{"formula": "Mg17Al11Sn", "sg": "Cm", "xc": "DFT (r2SCAN)", "states at the Fermi level [per eV per atom]": 0.31}